Simulation summary

| Formula | Symmetry | Case | observed | Method | Remark | Result |
|---|---|---|---|---|---|---|
| SmBi2O4Cl | P4/mmm | - | - | PBEsol | without LO-TO splitting | maximum zone-center phonon frequency (no LO-TO splitting) 510 1/cm |
| Ca3ZnO4 | Cmmm | -0.8% uniaxial strain along [001] | - | optB88-vdW | - | E(ε) − E(0) 0.426 meV atom⁻¹; longitudinal stress in uniaxial tension (+) or compression (−) -1.372 GPa |
| BaAs3 | C2/m | - | - | PET-MAD-S 1.6 (machine-learned potential) | without LO-TO splitting | maximum zone-center phonon frequency (no LO-TO splitting) 240 1/cm |
| Pb3Sn2S3Se2 | R3m | - | - | LDA | - | E_f -0.56 eV per atom |
| PdBi2 | Cmce | - | PdBi2 (α, C2/m): band gap = 0 eV (a metal, no gap) | HSE06 | - | calculated band gap Eg 0.00 eV |
| alpha-lead(IV) oxide | - | +0.5% uniaxial strain along [100] | - | r2SCAN | - | E(ε) − E(0) 0.100 meV atom⁻¹; longitudinal stress in uniaxial tension (+) or compression (−) 0.477 GPa |
| MgZrIrAl | F-43m | - | - | PET-MAD-S 1.6 (machine-learned potential) | - | bulk modulus 133 GPa |
| Cs2SrMg2S4 | C2/m | - | - | SevenNet-l3i5 (machine-learned potential) | without LO-TO splitting | maximum zone-center phonon frequency (no LO-TO splitting) 371 1/cm |
| Zr3S5Te | P3m1 | - | - | rVV10 | - | lowest optical phonon frequency at Γ (imaginary shown as negative) 21.96 1/cm |
| Al4Si4Te3S | Pm | - | - | r²SCAN+rVV10 | - | mass density 3.394 g/cm^3; mean distance to the closest neighbouring atom 2.446 Å; lattice constant a 6.779 Å; b-axis length 3.927 Å; unit-cell parameter c 11.89 Å; ∠(a, c) of the conventional cell 100.8 degrees |
| Cs3KMoWO8 | P3m1 | - | - | r2SCAN | - | lowest optical phonon frequency at Γ (imaginary shown as negative) 20.46 1/cm |
| beryllium sulphide (BeS) | Fm-3m | - | - | G0W0+BSE | - | 589 nm refractive index with excitonic contributions included 3.079 |
| Na4CsI5 | Immm | - | - | PET-MAD-S 1.6 (machine-learned potential) | - | lowest optical phonon frequency at Γ (imaginary shown as negative) -42.55 1/cm |
| BaSrCu3O5 | Amm2 | -3% biaxial strain in the (001) plane, other dimensions held | - | HSE06 | - | calculated band gap Eg 0.00 eV |
| ScRh3C | Pm-3m | - | - | r2SCAN | without LO-TO splitting | maximum zone-center phonon frequency (no LO-TO splitting) 402 1/cm |
| manganese(II) hexafluorotitanate (MnTiF6) | Fm-3m | +2% uniaxial strain along [111], other dimensions held | - | MACE-MPA-0 (machine-learned potential) | - | E(ε) − E(0) 2.016 meV atom⁻¹; longitudinal stress in uniaxial tension (+) or compression (−) 1.909 GPa |
| chalcopyrite magnesium silicon nitride | - | +1.5% uniaxial strain along [110] | - | PET-OMat-S (machine-learned potential) | - | E(ε) − E(0) 1.541 meV atom⁻¹; longitudinal stress in uniaxial tension (+) or compression (−) 2.953 GPa |
| FeC2N2S2 | C2/m | -0.75% uniaxial strain along [100] | - | HISS | not the ground state | net magnetization 0.57 μB per atom |
| Hf2Ti2CN3 | P-3m1 | - | - | PBEsol | - | single-crystal elastic constant C33 614.9 GPa; single-crystal elastic constant C44 96.72 GPa; Poisson's ratio (Voigt–Reuss–Hill average) 0.264; aggregate compressional wave velocity VP 6.856 km s⁻¹; transverse sound velocity vt of the polycrystalline aggregate 3.880 km s⁻¹; Debye temperature (elastic) 584.7 K |
| Pd6Ag2B | Fm-3m | - | - | PBEsol | without LO-TO splitting | maximum zone-center phonon frequency (no LO-TO splitting) 552 1/cm |
| β-BaZrP2O8 | - | - | - | HISS | - | calculated minimum direct energy gap 6.794 eV |
| W3MoS2Se6 | P3m1 | +0.75% biaxial strain in the (0001) plane | - | HSE06+D3(BJ) | - | V/N 18.6 Å^3/atom |
| CsTlCu2Br3Cl | P1 | +2.4% biaxial strain in the (001) plane | - | r2SCAN | doubtful: two programs disagree under PBEsol | unit-cell parameter c 7.093 Å |
| CuInSb | P21/m | - | - | optB86b-vdW | doubtful: it includes the strain energy of another functional's geometry | E_f 0.06 eV per atom |
| SnHg3S4 | P-43m | - | - | HSE12 | - | calculated minimum direct energy gap 1.870 eV; direction-averaged hole mass mh (harmonic mean) 0.907 m_e |
| Ti3RuAl3Sn2 | P-62m | - | - | HISS | - | calculated band gap Eg 0.00 eV |
| Cs4Pt2S2TeSe | Cm | at 6 GPa | - | DD-PBE0 | - | calculated band gap Eg 2.13 eV |
| La4Pt4Bi3Sb | Imm2 | - | - | r2SCAN | - | V/N 26.5 Å^3/atom |
| Ni5Al3 | Cmmm | +3% biaxial strain in the (010) plane | - | EAM (force field) | without LO-TO splitting | maximum zone-center phonon frequency (no LO-TO splitting) 382 1/cm |
| SrAgGa3 | Fmm2 | - | - | MACE-MPA-0 (machine-learned potential) | - | V/N 22.1 Å^3/atom |
| brownmillerite Sr2In2O5 | - | +2.4% biaxial strain in the (100) plane | - | MACE-MPA-0 (machine-learned potential) | - | E(ε) − E(0) 8.107 meV atom⁻¹; average in-plane stress (tensile positive) 3.266 GPa |
| LaFe2Ge2 | I4/mmm | - | - | HSE12 | - | V/N 17.0 Å^3/atom |